Simulation summary

Q: What does HSE give for interstitial Hf in monoclinic HfO2 (P21/c) (net spin 1 μB at charge +1 and 0 μB at charge 0, in a metastable form at charge 0) (remark: such barriers missed their lab check, and real ones can be far lower)?
A: The electron capture barrier E_b (classical, CCD, initial charge state q = +1) is 0.02 eV and the non-radiative electron-capture barrier by Marcus theory, starting from charge state +1 is 0.01 eV.

Task: estimate the HISS result for interstitial Ag in beta-Si3N4 (P63/m) (net spin 0 μB at charge -1 and 1 μB at charge -2) (remark: one charge is never the lowest (negative U); one vibration describes it poorly; such barriers missed their lab check, and real ones can be far lower).
Answer: electron capture barrier E_b (classical, CCD, initial charge state q = -1) 0.61 eV

Q: What does r²SCAN give for a defect pair of a F interstitial and a Si vacancy (F_i–V_Si) in silicon (spin state with total moment 1 μB for defect charge 0 and 2 μB for defect charge -1) (remark: the spin is unsure; the carrier changes its orbital on the way; such barriers missed their lab check, and real ones can be far lower)?
A: The electron capture barrier E_b (classical, CCD, initial charge state q = 0) is 0.01 eV, the non-radiative electron-capture barrier by Marcus theory, starting from charge state 0 is 0.00 eV and the Marcus-theory energy barrier to hole capture, initial charge -1 is 0.60 eV.